r2SCAN gives the (11-20) face of Hf1 Mo1 N2 (P-6m2, no. 187) (film thickness 7.3 Å) a calculated bandgap energy of 0.00 eV.

r2SCAN gives a thin film exposing the (110) face of O4 Ti1 Zr1 (~7 Å slab cut parallel to {100} of the tetragonal parent structure, with Se occupying the outermost O sites) (remark: doubtful: so small a gap may close between the k-points) a calculated bandgap energy of 0.07 eV.

HSE06 predicts that the (110) face of Ca1 Rh1 Zn1 (Pnma, no. 62) (film thickness 11.1 Å) has a calculated bandgap energy of 0.00 eV.

r2SCAN predicts that the (010) face of C2 Co1 La1 (Cc, no. 9) (film thickness 13.5 Å) (remark: doubtful: the gap is so narrow that the bands may be crossed or inverted) has a calculated bandgap energy of 0.07 eV.